Simulation summary

Crystal	Case	Functional	Remark	Result
OH-terminated a-WO3 (4.1 OH/nm²) as a model for tungsten native oxide	reaction O-H* + Ru(PhEt)(Et-chd) → O-Ru(PhEt)(Et-chd·H)* (Ru(PhEt)(Et-chd) = (1-ethyl-1,4-cyclohexadiene)(ethylbenzene)ruthenium), 1.46 nm² periodic slab model	optB88-vdW//r²SCAN+rVV10	r2SCAN+rVV10 missed its lab check on barriers; a higher saddle may lie on the way; a lower path may exist; one patch of a glass that a learned potential made	apparent activation energy relative to the separated reactants -0.19 eV
clean Mo(110) surface	reaction Ru(tmm)(CO)3 → Ru(tmm)(CO)2* + CO* (Ru(tmm)(CO)3 = tricarbonyl(trimethylenemethane)ruthenium) at a full inhibitor layer of acetic acid (bound by AcOH → C2H3O* + O* + ½ H2; 3.9 per nm²), less one molecule per cell,, 1.54 nm² periodic slab model	optB88-vdW//r²SCAN+rVV10	not checked against measurements; from a constrained structure, not a true saddle; the inhibitors move aside, over an unknown barrier; the top may be a constrained point on the way into the layer	apparent activation energy relative to the separated reactants 0.91 eV; TS energy on the inhibited surface relative to that on the uninhibited surface, each at its best site 5.41 eV
a-Si3N4 with an areal density of 4.3 per nm² for NH2 and 4.3 per nm² for NH	reaction [C2H3O2]* + Hf(NO3)4 → NO3* + [C2H3O2]Hf(NO3)3 at a full inhibitor layer of acetic acid (bound by AcOH + NH2* → C2H3O2* + NH3; 4.3 per nm²), less one molecule per cell,, 1.16 nm² periodic slab model	HSE06-D3(BJ)//r²SCAN+rVV10	not checked against measurements; from a constrained structure, not a true saddle; its edge-sharing tetrahedra may be unusually reactive; one patch of a glass that a learned potential made; the slab has a lower form	apparent activation energy relative to the separated reactants 1.11 eV; activation barrier from the adsorbed state 2.26 eV
clean Cu(111) surface	reaction [C5H7O2]* + HfI4 → I* + [C5H7O2]HfI3* at a full inhibitor layer of acetylacetone (enol) (bound by Hacac → C5H7O2* + ½ H2; 2.7 per nm²), 1.48 nm² periodic slab model	r²SCAN+rVV10	not checked against measurements; from a constrained structure, not a true saddle; the top may be a constrained point on the way into the layer	apparent activation energy relative to the separated reactants -0.38 eV